First-principles data

r2SCAN meta-GGA predicts that an O vacancy with added H near the interface of amorphous Al2O3 on amorphous InGa3Zn2O8 (0.3 Å into the amorphous InGa3Zn2O8 from interface 1) (remark: one site in one model; one charge is only metastable; the glass itself may hold the carrier; the passivant doesn't stay bonded at the defect; its depth differs with its charge; the same calculation in HSE06 missed its lab check) has a transition level above valence band of amorphous InGa3Zn2O8 (+2/+1) of -0.05 eV.
TASK on r2SCAN geometries predicts that the F-43m InP host with beryllium incorporated at 1.56% of the indium lattice positions (3.1×10²⁰ cm⁻³) (ordered neutral dopants, r2SCAN+rVV10 lattice parameters of the pristine host, spin-orbit coupling neglected) (remark: not checked against measurements) has a dopant scattering potential for holes (rms matrix element times cell volume, between states 0.46 Å⁻¹ apart and 0.16 eV from the band edge) of 18 eV Å³.
r2SCAN meta-GGA predicts that a Ga atom (bonded to 5 O; 3.87 Å from the defect) at an O vacancy holding one H (charge -1; as H on metal; the missing O was bonded to 2 Ga and 2 Zn; nearest metals Ga at 1.1 Å, Ga at 1.7 Å, Zn at 2.5 Å, Ga at 3.2 Å and Zn at 3.4 Å) in non-crystalline Ga-Zn oxide of metal composition Ga:Zn = 2:1 (remark: not checked against measurements; a learned potential made the glass; metals trap two of the electrons, and in HSE06 such forms are almost never as stable as charge +1; includes a lasting rearrangement of the glass; without the cell's charged background, about 0.2 eV higher per unit of positive charge; with the core hole its sign may differ) has an initial-state Ga 1s binding-energy shift (relative to its element's mean in the defect-free film) of -0.29 eV and an initial-state Ga 1s binding-energy shift (relative to the same atom without the defect) of 0.14 eV.
r2SCAN+rVV10 predicts that monoclinic (P21/c) HfO2 with Sc on 3.12% of the cation sites and F on 1.56% of the anion sites (stress-free, one quasi-random Hf31ScO63F cell) has a monoclinic angle of 99.3 degrees and a volume per cation site of 34.26 Å³.
r2SCAN ΔSCF on HSE06 geometries gives an O atom (bonded to 1 Si at 1.65 Å, 1 Hf at 2.22 Å and 1 Zr at 2.30 Å; 3.8 Å from the defect's centre; at the interface) at an O vacancy (charge +2; 0.4 Å into the orthorhombic Hf0.5Zr0.5O2 from the interface) in a stack of o-Hf0.5Zr0.5O2(100) on a-SiO2 (remark: atoms' shifts narrowly missed their lab check; one small model of the interface; the alloy is an ordered stand-in; atoms move off their sites) a core-level O 1s binding-energy shift (relative to the same atom without the defect) of 1.03 eV.
r2SCAN+rVV10 gives the reaction Ge-H* + SiMe3(NMe2) → Ge-SiMe3* + HNMe2 (ligand exchange on a hydrogen-ended surface) on H-terminated Ge(100)-(2×1) with one H per dimer atom (surface cell area 1.28 nm²) (remark: not checked against measurements) an adsorption energy before reaction (negative if bound) of -0.46 eV, a reaction energy (from the separated reactants to the separated products) of -0.10 eV, a reaction energy (from the separated reactants to the adsorbed products, before desorption) of -0.41 eV and a desorption energy of the gaseous product of 0.31 eV.
r2SCAN+rVV10 gives Pca2₁ ZrO2 with 6.25% Sb on cation sites, compensated by vacancies on 1.56% of O sites (fully relaxed Zr30Sb2O63 supercell, one special quasi-random structure) a density of 6.045 g/cm³ and an effective polar phonon frequency of 299 cm-1.
HSE06-D3(BJ)//r2SCAN+rVV10 gives the etch step (*O)3Si(OH) + HF(g) + H2O(g) → (*O)3SiF + H2O(g) + H2O(g) (HF replacing OH, with H2O as the proton's relay) on SiO2 (amorphous, free surface OH: 1.4 nm⁻²) (scission of the 1.62 Å bond at the Si with starting Si-O bonds of 1.62, 1.64, 1.64 and 1.66 Å, in-plane cell area 1.45 nm²) (remark: r2SCAN+rVV10 missed its lab check on barriers; a lower adsorbed state, with the proton already passed, may exist; one patch of a glass that a learned potential made; one site of one small amorphous model; other bonds change too; the surface is metastable, as it has a lower form) an activation barrier (from the adsorbed state) of 0.67 eV.
rev-vdW-DF2//r2SCAN+rVV10 predicts that the reaction TiCl4 → TiCl3* + Cl* (dissociative adsorption) on Mo(110) with a 0.5 ML p(2×1) O overlayer in threefold hollow sites (surface cell area 1.12 nm²) (remark: not checked against measurements) has a reaction energy (from the separated reactants to the product) of -2.14 eV and a reaction energy (from the separated reactants to the product, at the best site found) of -2.66 eV.
r2SCAN+rVV10 gives the reaction GeCl2(g) → GeCl2* (addition to dangling bonds; the Ge atom bridges the two sites) at the two atoms of the upper terrace's last dimer (bare Si and bare Si) on otherwise H-covered Si(001)-2×1 with rebonded SB steps (4.73 nm² cell) a zero-point correction to the activation barrier (from the adsorbed state) of -0.01 eV, a zero-point correction to the transition-state energy (relative to the separated reactants) of 0.01 eV and a zero-point correction to the reaction energy (from the separated reactants to the product) of 0.04 eV.
transition-state theory on PBE0-D3(BJ) predicts that the gas-phase reaction Ta(NEt2)5 + H2S → Ta(NEt2)4(SH) + HNEt2 (remark: not checked against measurements; the barrier from the reactants' complex may be much higher) has a log10 of the rate per molecule in s⁻¹ under 100 Pa of the co-reactant (200 °C) of -2.0, a log10 of the rate per molecule in s⁻¹ under 100 Pa of the co-reactant (300 °C) of -1.4 and a log10 of the rate per molecule in s⁻¹ under 100 Pa of the co-reactant (400 °C) of -1.0.
r2SCAN on r2SCAN+rVV10 geometries gives a surface Al atom (bonded to 9 Al, and to Mo of the adsorbate; 1.5 Å below the adsorbate-free surface's top heavy atom) beside the adsorbed product of the step MoCl4* → MoCl3* + Cl* (earlier: MoCl5 dissociates at its bond to Cl) on adsorbate-free Al(111) (θ = 0.91 nm⁻²) (remark: the product may have lower forms) a Bader charge of Al (ground state) of 0.56 e and a Bader charge of Al (with the core hole, counting its charge) of -0.96 e.
LAK on r2SCAN geometries predicts that the metal with the most spin at an O vacancy holding one H (charge 0; with one electron trapped on metals) in amorphous indium gallium zinc oxide with an atomic ratio of In:Ga:Zn = 2:3:1 (remark: not checked against measurements; a learned potential made the glass; the isotropic part lacks core polarization; such forms are almost never the stable ones; some sites may ionize in a larger cell) has an isotropic ⁶⁹Ga hyperfine coupling (highest of 4 sites where that is Ga) of 3603 MHz and a scatter (1σ) of the isotropic ⁶⁹Ga hyperfine coupling (over 4 sites where that is Ga) of 963 MHz.
scalar-relativistic PBE0 predicts that an isolated system of one neutral nickel atom and one neutral lutetium atom (lowest state identified, atoms colliding head-on, vs. initial relative kinetic energy) (remark: not checked against measurements) has a distance of closest approach (at 1 eV) of 1.695 Å, a distance of closest approach (at 3 eV) of 1.613 Å, a distance of closest approach (at 10 eV) of 1.458 Å, a distance of closest approach (at 30 eV) of 1.274 Å, a distance of closest approach (at 100 eV) of 1.047 Å and a distance of closest approach (at 300 eV) of 0.841 Å.
GGA-PBEsol gives the point defect Fe_Ga in gallium monoarsenide (charge-neutral, N↑ − N↓ = 5) (remark: its small supercell probably lowers the symmetry) a distance from Fe to As (the 4 nearest As) of 2.38 Å and a stretching force constant between Fe and As (the 4 nearest As) of 5.8 eV/Å².
B2GP-PLYP-D3(BJ)//ωB97X-D3(BJ) gives the gas-phase dissociative ionization e⁻ + Ru(C6H6)(chd) → Ru(C6H6) + chd⁺ + 2 e⁻ (chd: 1,3-cyclohexadiene) (remark: not checked against measurements; the double hybrid and the other functionals disagree) a thermochemical threshold energy at 0 K of 12.03 eV.